We ran HSE06 on ZnGeN2 (I-42d) (temperature: 300) and found that its κ_L,c (300 K, BTE, HSE06) is 70.51 W/m-K.

We ran HSE06 on GaSiCN (R3m) (temperature: 300, grain: 20) and found that its κ_L,c (300 K, BTE, HSE06) is 138.68 W/m-K.

When Li3TaTe4 (P-43m) (temperature: 300) is calculated with HSE06, the κ_L,c (300 K, BTE, HSE06) is 1.15 W/m-K.

We ran HSE06 on KCuO2 (Pmmm) (temperature: 300) and found that its κ_L,c (300 K, BTE, HSE06) is 2.59 W/m-K.